First-principles data

Formula & Symmetry & System & Method & Remark & Result & observed \\
\hline
C6Ti5W & #12 & - & LDA & - & lattice constant a 13.13 Å; lattice constant b 3.017 Å; lattice constant c 6.041 Å; density 7.061 g/cm³; mean distance to the nearest neighbour 2.124 Å; β of the conventional cell 103.3 ° & - \\
orthorhombic strontium hafnate & #62 & - & PBEsol & - & lattice constant a 5.766 Å; lattice constant b 8.115 Å; lattice constant c 5.735 Å; density 7.775 g/cm³; mean distance to the nearest neighbour 2.159 Å; mean distance from Hf to its 6 nearest neighbours 2.071 Å & a = 4.069 Å (perovskite, on the paper's own axes), density = 7.6 g/cm³ (orthorhombic perovskite) \\
Mo2Se8TaW & #156 & - & PBE+D3(BJ) & - & lattice constant a 3.318 Å; lattice constant c 25.40 Å & - \\
dizirconium silicide & #140 & substitutional Sc on the Zr site (Sc_{Zr}), 1 of 16 replaced & PBEsol & - & lattice constant a 6.563 Å; lattice constant c 5.264 Å; mean distance from the doped site to its 15 nearest neighbours 3.193 Å; change in volume per atom 0.094 % & - \\
AsBiCa4 & #107 & substitutional Ni on the As site (Ni_{As}), 1 of 5 replaced & PBEsol & - & lattice constant a 4.653 Å; lattice constant c 16.29 Å; mean distance from the doped site to its 9 nearest neighbours 3.200 Å; change in volume per atom -0.036 % & - \\
S2Sc2Se & #119 & - & LDA & - & lattice constant a 3.775 Å; lattice constant c 16.00 Å; density 3.393 g/cm³; mean distance to the nearest neighbour 2.476 Å; shortest distance between two atoms 2.394 Å & - \\
orthorhombic-II zirconia & - & - & PBEsol & - & lattice constant a 5.553 Å; lattice constant b 3.320 Å; lattice constant c 6.473 Å; density 6.858 g/cm³; mean distance to the nearest neighbour 2.144 Å; shortest distance between two atoms 2.130 Å & ZrO2 (phase not stated): density = 5.76 g/cm³ \\
K4Br3Cl & Im-3m & S substituting for Br, 1 in 12 & PBEsol & - & lattice constant a 7.762 Å; mean distance from the doped site to its 8 nearest neighbours 3.327 Å; change in volume per atom -0.687 % & - \\
HfTaN2 & Amm2 & Zr substituting for Hf (site 2 of 2), 16.7% Zr & PBEsol & - & lattice constant a 5.479 Å; lattice constant b 9.095 Å; lattice constant c 5.254 Å; mean distance from the doped site to its 6 nearest neighbours 2.250 Å; change in volume per atom 0.246 % & - \\
CuPt-ordered Ga2AsSb & R3m & Te substituting for Sb, 1 in 7 & PBEsol & - & lattice constant a 4.200 Å; mean distance from the doped site to its 4 nearest neighbours 2.712 Å; change in volume per atom 1.248 % & - \\
CRuS & #31 & - & PBE & - & lattice constant a 2.855 Å; lattice constant b 5.442 Å; lattice constant c 4.595 Å; density 6.752 g/cm³; mean distance to the nearest neighbour 1.868 Å; shortest distance between two atoms 1.778 Å & - \\
Sr5Si2Se & P4/mmm & - & PBEsol & - & lattice constant a 4.626 Å; lattice constant c 12.17 Å & - \\
β-yttrium disilicate & - & substitutional Bi on the Si site (Bi_{Si}), 1 of 6 replaced & PBEsol & - & lattice constant a 6.893 Å; lattice constant b 9.118 Å; lattice constant c 4.836 Å; mean distance from the doped site to its 4 nearest neighbours 2.075 Å; change in volume per atom 3.837 % & - \\
CoGePdSi & #4 & - & PBEsol & - & lattice constant a 4.695 Å; lattice constant b 4.691 Å; lattice constant c 4.719 Å; density 8.503 g/cm³; mean distance to the nearest neighbour 2.402 Å; β of the conventional cell 90.61 ° & - \\
Au2CuSn3 & #164 & - & PBEsol & - & lattice constant a 4.267 Å; lattice constant c 16.04 Å; density 10.68 g/cm³; mean distance to the nearest neighbour 2.702 Å; shortest distance between two atoms 2.591 Å & - \\
SSeW & #187 & substitutional As on the S site (As_{S}), 1 of 8 replaced & PBE+D3(BJ) & - & lattice constant a 3.232 Å; lattice constant c 12.33 Å; mean distance from the doped site to its 3 nearest neighbours 2.543 Å; change in volume per atom -0.025 % & - \\
nickel & - & (0001)-oriented film, slab thickness of about 10 Å & PBEsol & - & lattice constant a 2.447 Å; mean distance to the nearest neighbour 2.432 Å; height between the outermost atoms 7.968 Å & - \\
GeH & - & sheet & PBEsol & - & lattice constant a 4.014 Å; height between the outermost atoms 3.858 Å & - \\
Ag3BiCa3P2 & #143 & - & PBE & - & lattice constant a 7.321 Å; lattice constant c 4.343 Å & - \\
SnC & I-4m2 & under -1.5% of biaxial strain in the (001) plane & PBEsol & - & lattice constant a 3.502 Å; lattice constant c 5.125 Å & - \\
Al10MoTi & #149 & substitutional Zn on the Al site (Zn_{Al}) (site 4 of 5), 1 of 30 replaced & PBEsol & - & lattice constant a 4.920 Å; lattice constant c 8.919 Å; mean distance from the doped site to its 12 nearest neighbours 2.797 Å; change in volume per atom -0.083 % & - \\
CrMnSb2 & #164 & - & PBE & - & lattice constant a 4.056 Å; lattice constant c 5.694 Å & - \\
AlBNP & #187 & - & PBE+D3(BJ) & - & lattice constant a 3.156 Å; lattice constant c 6.513 Å & - \\
Ir2NbVO8 & Pmmm & - & PBEsol & - & lattice constant a 3.069 Å; lattice constant b 6.437 Å; lattice constant c 6.478 Å & - \\
BiGeSbTe4 & - & 2D sheet & PBEsol & - & lattice constant a 4.219 Å; height between the outermost atoms 11.00 Å & - \\
ZrSiN2F2 & Fdd2 & - & PBEsol & - & lattice constant a 6.059 Å; lattice constant b 9.808 Å; lattice constant c 9.582 Å; density 4.324 g/cm³; mean distance to the nearest neighbour 1.756 Å; shortest distance between two atoms 1.662 Å & - \\
GaInS3 & #8 & - & PBE & - & lattice constant a 16.14 Å; lattice constant b 3.799 Å; lattice constant c 7.368 Å; β of the conventional cell 102.1 ° & - \\
ordered W0.25Mo0.75S2 & #8 & substitutional Cl on the S site (Cl_{S}) (site 6 of 6), 4.17% Cl substitution & PBE+D3(BJ) & - & lattice constant a 10.91 Å; lattice constant b 6.302 Å; lattice constant c 6.275 Å; mean distance from the doped site to its 3 nearest neighbours 2.485 Å; change in volume per atom 0.009 % & - \\
WCu & Cmme & - & LDA & - & lattice constant a 3.226 Å; lattice constant b 4.124 Å; lattice constant c 8.069 Å; density 15.31 g/cm³; mean distance to the nearest neighbour 2.501 Å; shortest distance between two atoms 2.423 Å & - \\
Al3Cu4 & #166 & - & PBEsol & - & lattice constant a 2.676 Å; lattice constant c 44.81 Å; density 6.007 g/cm³; mean distance to the nearest neighbour 2.550 Å; shortest distance between two atoms 2.499 Å & Al3Cu4 (ζ): density = 5.6 g/cm³ \\
naquite (iron monosilicide) & - & substitutional Mn on the Fe site (Mn_{Fe}), 12.5% Mn substitution & r²SCAN & doubtful: the cells may be in different spin or electronic states, so their differences needn't come from the stated change & lattice constant a 4.455 Å; mean distance from the doped site to its 13 nearest neighbours 2.559 Å; change in volume per atom 3.466 % & - \\
Al3Li & - & (111)-oriented film, slab thickness of about 12 Å & PBEsol & - & lattice constant a 5.659 Å; mean distance to the nearest neighbour 2.800 Å; height between the outermost atoms 9.628 Å & - \\